Calculated properties

Q: What does DFT-r2SCAN give for InAl3P2As2 (Pmm2) (at 1 GPa)?
A: The longest distance from Al to its first shell of neighbours is 2.446 Å and the change in volume is -1.241 %.

Task: estimate the DFT-PBEsol result for Ba2HgCuO4 (#123) (+0.8% biaxial strain in the (100) plane).
Answer: lattice constant c 9.703 Å, density 6.864 g/cm³, mean distance to the nearest neighbour 2.150 Å, shortest distance from Hg to its first shell of neighbours 1.994 Å, longest distance from Hg to its first shell of neighbours 1.994 Å and strain normal to the (100) plane -0.509 %
Measurements on unstrained Ba2HgCuO4 (P4/mmm) find a = 3.878, c = 9.507 Å.

Q: What does rev-vdW-DF2 give for TaMo3S4Se4 (P3m1) (-2% biaxial strain in the (0001) plane)?
A: The density of states within about 0.4 eV of the Fermi level is 0.235 states/eV per atom, the energy relative to the unstrained cell is 12.26 meV/atom and the mean in-plane stress, positive in tension is -4.885 GPa.

Q: What does DFT (LDA) give for Mo6C5 (C2/m) (remark: doubtful: it includes the strain energy of another functional's geometry)?
A: The energy of formation is -0.02 eV/atom.

Q: What does PET-OMat-S (machine-learned potential) give for BiNbSe4 (Cmmm)?
A: The volume is 28.8 Å³/atom.

Task: estimate the DFT-PBE result for NiMn (P-6m2) (remark: doubtful).
Answer: energy of formation 0.07 eV/atom

Q: What does MACE-MPA-0 (machine-learned potential) give for GeNbCSn (#25) (remark: doubtful: it relaxed to a cell whose proportions differ from the given one's by over 8%)?
A: The volume is 19.9 Å³/atom.

Q: What does DFT-r2SCAN give for Ni3Pd (Pmm2)?
A: The density of states within about 0.2 eV of the Fermi level is 1.603 states/eV per atom, the mean Fermi velocity is 2.057 10⁵ m/s, the spin polarisation near the Fermi level is -83.19 % and the largest spin moment on one atom is 0.849 μB.

Task: estimate the SevenNet-0+D3(BJ) (machine-learned potential) result for LaYAl2O6 (I-42m).
Answer: energy of formation -3.43 eV/atom

Task: estimate the DFT-PBEsol result for a two-dimensional (2D) nanosheet of RuFeBr6 (+0.8% biaxial strain in its plane) (remark: doubtful).
Answer: work function 5.77 eV

Task: estimate the DFT-r2SCAN result for MgTi4O8 (#166) (+1.6% biaxial strain in the (0001) plane).
Answer: density of states within about 0.4 eV of the Fermi level 0.323 states/eV per atom, energy relative to the unstrained cell 5.610 meV/atom and mean in-plane stress, positive in tension 5.229 GPa

Task: estimate the PET-MAD-S 1.6 (machine-learned potential) result for La3Ir8Ag (#160) (-0.75% biaxial strain in the (0001) plane).
Answer: energy relative to the unstrained cell 1.809 meV/atom and mean in-plane stress, positive in tension -2.098 GPa

Task: estimate the MACE-MPA-0 (machine-learned potential) result for CoAuSn8 (#21).
Answer: shear modulus (Hill average) 17.55 GPa and Young's modulus (Hill average) 47.66 GPa

Task: estimate the DFT-PBE result for Sr2HfRuO6 (#123) (-0.8% biaxial strain in the (100) plane).
Answer: lattice constant c 4.024 Å, density 6.955 g/cm³, mean distance to the nearest neighbour 2.166 Å, shortest distance from Sr to its first shell of neighbours 2.838 Å, longest distance from Sr to its first shell of neighbours 2.879 Å and strain normal to the (100) plane 0.610 %

Q: What does PET-OMat-S (machine-learned potential) give for NbMo5N6 (#12)?
A: The shear modulus (Hill average) is 205.0 GPa, the Young's modulus (Hill average) is 510.7 GPa, the Poisson's ratio (Hill average) is 0.245, the longitudinal speed of sound in a polycrystal is 8.265 km/s, the transverse speed of sound in a polycrystal is 4.800 km/s and the elastic Debye temperature is 730.9 K.

Q: What does GFN1-xTB (tight binding) give for AgCuCl2 (#156) (at 4 GPa)?
A: The lowest optical phonon at the zone centre (negative if imaginary) is 28.63 cm⁻¹.